First-principles data

Q: What does PBEsol on r2SCAN+rVV10 geometries give for perovskite SrTiO3 with 4 La for Sr and 4 Sc for Ti in 8 formula units (one quasi-random cell, stress-free, space group P1, pseudocubic axes a ≤ b ≤ c) (remark: not checked against measurements)?
A: The average Born effective charge of Sr along the a axis is 2.59 e, the bb component of the Born effective charge tensor averaged over Sr sites is 2.69 e, the mean Z*cc(Sr) is 2.51 e, the average Born effective charge of La along the a axis is 4.06 e, the bb component of the Born effective charge tensor averaged over La sites is 4.10 e and the mean Z*cc(La) is 4.35 e.

Task: estimate the r²SCAN result for an O atom (bonded to 3 Ga; 2.66 Å from the defect) at interstitial H (charge -1; as a hydroxyl; nearest metals Ga at 2.4 Å, Ga at 2.4 Å, Ga at 2.5 Å, Ga at 2.8 Å and Ga at 3.2 Å) in am-Ga₂O₃ (remark: such values missed their lab check; a learned potential made the glass; metals trap two of the electrons, and in HSE06 such forms are almost never as stable as charge +1; includes a lasting rearrangement of the glass).
Answer: C_Q(¹⁷O) 6.31 MHz and EFG tensor asymmetry 0.19

Q: What does CCSD(T)//ωB97X-D3(BJ) give for the gas-phase electron-impact dissociative ionization e + TiFCl → TiCl⁺ + F + 2e (remark: not checked against measurements)?
A: The 0 K thermochemical limit for the reaction is 13.55 eV.

Q: What does HSE06 + Boltzmann transport with a constant mean free path give for triclinic iridium ditelluride (r2SCAN-relaxed structure, a < b < c) (remark: the same calculation in r2SCAN missed its lab check; without dispersion, so weakly bound layers or chains may lie too far apart; the mean Hall coefficient's sign depends on the scattering that is assumed; so anisotropic that a polycrystal's value can lie far from the mean)?
A: The apparent carrier concentration from the magnitude of the mean Hall coefficient at 295 K is 1.77 ×10²² cm⁻³ and the ratio of Hall mobility to mean free path (in nm) at 295 K is 1.21 cm² V⁻¹ s⁻¹.

Q: What does harmonic transition-state theory on rev-vdW-DF2 give for the reaction Ru(cymene)(tmm)* + O* → Ru(cymene)* + CH2C(CH2)CH2O* on Ru(0001) precovered with 7.5 O per nm² (1.59 nm² cell, cymene: p-cymene, tmm: trimethylenemethane) (remark: this method missed its lab check on clean surfaces' barriers; only an estimate, as no saddle converged; may be too fast, as any rise to the separated fragments isn't counted)?
A: The 200 °C forward rate constant per site at unit coverages, log10(k/s⁻¹) is 5.4, the 300 °C forward rate constant per site at unit coverages, log10(k/s⁻¹) is 6.7 and the 400 °C forward rate constant per site at unit coverages, log10(k/s⁻¹) is 7.6.

Q: What does r²SCAN give for Cr on Ga's site in GaAl7N8 in Cm (an ordered alloy)?
A: The μ_Cr in the PAW sphere at defect charge state q = +2 is 1.04 μ_B, the μ_Cr in the PAW sphere at defect charge state q = +1 is 1.84 μ_B, the μ_Cr in the PAW sphere at defect charge state q = 0 is 2.51 μ_B, the μ_Cr in the PAW sphere at defect charge state q = -1 is 3.10 μ_B and the μ_Cr in the PAW sphere at defect charge state q = -2 is 3.49 μ_B.

Task: estimate the LAK + defect scattering theory result for antisite rhenium on the aluminum sublattice in orthorhombic Al₆Re in Cmcm, orthorhombic (Wyckoff position 8f, occupied by Al) (remark: not checked against measurements; only the initial slope, as a whole at.% may add far less).
Answer: orientationally averaged specific residual resistivity (dilute limit) 92.8 μΩ cm per at.%

Q: What does HSE06 on r2SCAN geometries give for an O atom (bonded to 3 Ga; 2.81 Å from the defect) at an O vacancy holding two H (charge 0; as two H on metals; the missing O was bonded to 1 In and 2 Ga; nearest metals Ga at 1.9 Å, In at 2.4 Å, In at 3.1 Å, Ga at 3.3 Å and Ga at 3.4 Å) in non-crystalline In-Ga oxide of metal composition In:Ga = 1:2 (remark: such values missed their lab check; a learned potential made the glass; includes a lasting rearrangement of the glass)?
A: The C_Q(¹⁷O) is 6.42 MHz.

Q: What does r²SCAN give for the I1 stacking fault on (0001) in hexagonal titanium in P6₃/mmc, hexagonal (biaxially stretched by 2% in the plane) (remark: rough)?
A: The dilatation normal to the fault plane is 0.06 angstrom.

Q: What does r2SCAN+rVV10 give for polar orthorhombic (Pca21) ZrO2 with La on 12.5% of the cation sites, Ti on 6.25% of the cation sites and compensating vacancies on 3.12% of the O sites (stress-free, one quasi-random Zr26La4Ti2O62 cell, uniform polarization reversal through the tetragonal structure) (remark: not checked against measurements; the polar phase is strongly distorted; the tetragonal structure is distorted; the reversed state isn't stable)?
A: The barrier to the t-phase is 9.7 meV per formula unit.

Q: What does ωB97M-V//ωB97X-D3(BJ) give for the gas-phase protolysis TiCl4 + (CH3)3CNH2 → Ti((CH3)3CNH)Cl3 + HCl?
A: The Eckart tunneling coefficient of the highest-lying transition state at 100 °C is 1.4, the Eckart tunneling coefficient of the highest-lying transition state at 200 °C is 1.2, the Eckart tunneling coefficient of the highest-lying transition state at 300 °C is 1.1 and the Eckart tunneling coefficient of the highest-lying transition state at 400 °C is 1.1.

Task: estimate the rev-vdW-DF2 result for BHCl2 adsorbed on Rh(111).
Answer: ZPE change on adsorption -0.03 eV, net atoms-in-molecules (AIM) charge of the adsorbate -0.22 e, work function change upon adsorption at one adsorbate per 1.01 nm² -0.21 eV and highest harmonic wavenumber of the adsorbate 1709 cm^-1